Computed values

## NbV$_{2}$Mo (#5)
LDA results
remark: doubtful: it includes the strain energy of another functional's geometry
V$_{3}$Mo–Nb$_{3}$Mo mixing energy (Immm endmembers as reference): 47.23 meV per atom